Simulation summary

- alpha-GaN, v_{Ga}-S_{N} associate, charge +1, C3v symmetry, atom: the defect's S, with 3 Ga as neighbours: r2SCAN (remark: the ground state's spin is unsure) largest wavenumber from the one-atom partial Hessian (rest of the lattice frozen) 330 cm^-1, middle principal Einstein frequency of the atom with the rest of the lattice held fixed 329 cm^-1, Einstein-oscillator wavenumber ν̃_E for one atom vibrating along its axis of smallest force constant in an otherwise rigid lattice 263 cm^-1